Calculated properties

Within PET-OMat-S (machine-learned potential), CdHgZn2Se4 [P3m1] (at 4 GPa) (remark: without LO-TO splitting) is found to have a highest phonon wavenumber at q = 0 (without LO–TO splitting) of 235 cm^-1.
Ag5Sr [F-43m, cubic] (at p = 2 GPa) was studied in HISS (remark: without LO-TO splitting), where its highest phonon wavenumber at q = 0 (without LO–TO splitting) equals 217 cm^-1.
SnNaAs [P6_3mc, hexagonal] was studied in PET-OMat-S+D3(BJ) (machine-learned potential) (remark: without LO-TO splitting), where its highest phonon wavenumber at q = 0 (without LO–TO splitting) equals 214 cm^-1.
Within vdW-DF-C09, HgZn2YMg [I-4m2, tetragonal] (remark: without LO-TO splitting) is found to have a highest phonon wavenumber at q = 0 (without LO–TO splitting) of 280 cm^-1.
Within MACE-MPA-0 (machine-learned potential), B3N2P [Imm2, orthorhombic] (remark: without LO-TO splitting) is found to have a highest phonon wavenumber at q = 0 (without LO–TO splitting) of 686 cm^-1.
Within hybrid DFT (HSE06), TlCuMg4 [I422, tetragonal] (remark: without LO-TO splitting) is found to have a highest phonon wavenumber at q = 0 (without LO–TO splitting) of 232 cm^-1.
VPdGa2 [P4/mmm] was studied in DFT-PBEsol (remark: without LO-TO splitting), where its highest phonon wavenumber at q = 0 (without LO–TO splitting) equals 267 cm^-1.
rock salt magnesium selenide (+1.2% uniaxial deformation along [001]) was studied in DFT (r2SCAN) (remark: without LO-TO splitting), where its highest phonon wavenumber at q = 0 (without LO–TO splitting) equals 189 cm^-1.